HSE06 hybrid DFT predicts that a scandium–silicon defect pair (Sc_Si–Si_C) in 4H-SiC (4H polytype, charge 0, spin 1/2, on the quasi-cubic site of C and the quasi-cubic site of Si, about C3v symmetry, nucleus: Si with 4 C at 1.90 Å, 3.22 Å from the atom with the most spin) has a net unpaired spin inside the atomic Voronoi polyhedron of 0.004 electrons, a s-projected spin magnetization within the atom's PAW sphere of 0.003 electrons and a PAW-sphere p spin population of the atom of -0.001 electrons.
DD-PBE0 on HSE06 geometries gives a chromium-for-silicon substitution (Cr_Si) in zinc-blende Si0.5Ge0.5 (an ordered alloy, charge -1, spin 3/2, about C3v symmetry, nucleus: Ge with 4 Si at 2.40 to 2.41 Å, 6.06 Å from the atom with the most spin, mean of 6 alike) (remark: may be spin-contaminated) a net unpaired spin inside the atomic Voronoi polyhedron of -0.012 electrons.
r2SCAN on HSE06 geometries gives an aluminum–tantalum defect pair (Al_Zr–Ta_Hf) in ordered Hf0.5Zr0.5O2 (space group Pc) (polar orthorhombic phase, Hf and Zr in alternate (001) planes, charge -1, spin 1/2, about C1 symmetry, nucleus: Hf with 7 O at 2.09 to 2.32 Å, 3.42 Å from the atom with the most spin) a net unpaired spin inside the atomic Voronoi polyhedron of 0.012 electrons.
r2SCAN on HSE06 geometries gives interstitial Co in diamond-cubic Ge (space group Fd-3m) (at the measured lattice, charge +1, spin 1, about Td symmetry, nucleus: Ge with 4 Ge at 2.44 to 2.45 Å, 4.98 Å from the atom with the most spin, mean of 4 alike) a net unpaired spin inside the atomic Voronoi polyhedron of -0.002 electrons.
HSE06 hybrid DFT gives an iridium-for-silicon substitution (Ir_Si) in quartz (SiO2) (space group P3_221) (charge -1, spin 1, about C2 symmetry, nucleus: Si with 4 O at 1.60 to 1.63 Å, 3.03 Å from the atom with the most spin, mean of 2 alike) a net unpaired spin inside the atomic Voronoi polyhedron of 0.002 electrons, a PAW-sphere p spin population of the atom of 0.001 electrons and a d-projected spin magnetization within the atom's PAW sphere of 0.002 electrons.
r2SCAN on HSE06 geometries predicts that a gold-for-tin substitution (Au_Sn) in rutile SnO2 (space group P4_2/mnm) (charge -1, spin 1, about D2h symmetry, nucleus: Au with 6 O at 2.13 to 2.16 Å, part of the defect and with the most spin) (remark: the ground state is unsure) has a net unpaired spin inside the atomic Voronoi polyhedron of 0.973 electrons.
DD-PBE0 on HSE06 geometries predicts that a silicon–vacancy defect pair (Si_Ga–V_Ga) in zinc-blende GaAs (charge -1, spin 1/2, about C1 symmetry, nucleus: Ga with 4 As at 2.45 to 2.48 Å, 2.45 Å from the atom with the most spin) has a net unpaired spin inside the atomic Voronoi polyhedron of 0.016 electrons.
HSE06 hybrid DFT predicts that Al on Hf's site next to Nb on Hf's site in monoclinic HfO2 (space group P21/c) (charge +1, spin 1/2, about C1 symmetry, nucleus: Nb with 7 O at 1.94 to 2.27 Å, part of the defect, 4.04 Å from the atom with the most spin) (remark: a lower, rearranged state exists) has a net unpaired spin inside the atomic Voronoi polyhedron of -0.001 electrons and a d-projected spin magnetization within the atom's PAW sphere of -0.001 electrons.